First-principles data

| formula | system | functional | remark | r(Al···C) of the scissile bond in the transition structure [Å] | imaginary frequency of the transition state (magnitude, rigid slab) [cm⁻¹] | q_ads(TS), net Bader charge [e] | E_ZPE(TS) − E_ZPE(IS) [eV] |
|---|---|---|---|---|---|---|---|
| dissociation step *Al(CH2CHCH2)(C2H5)2 → *Al(C2H5)2 + *CH2CHCH2 on the (110) facet of IrAl terminated by both Al and Ir | - | rev-vdW-DF2 | - | 2.96 | 142 | 0.27 | -0.04 |
| decomposition of surface-bound Al(C2H5)Cl2 to surface-bound AlCl2 and C2H5 on aluminum-terminated Al3Ta(110) | - | rev-vdW-DF2 | the saddle is mainly another motion than the bond's breaking | 3.35 | 30 | -1.14 | -0.01 |
| reaction Al(CH3CH(CH2)CH3)2* → Al(CH3CH(CH2)CH3)* + CH3CH(CH2)CH3* on Al-terminated RuAl(100) | - | rev-vdW-DF2 | - | 3.29 | 31 | -1.13 | -0.04 |
| reaction Al(CH3CH(CH2)CH3)2(dmap)* → Al(CH3CH(CH2)CH3)(dmap)* + CH3CH(CH2)CH3* on Al-terminated θ-CuAl2(001) | dmap: 1-dimethylamino-2-propoxide | rev-vdW-DF2 | - | 2.34 | 479 | -0.55 | -0.02 |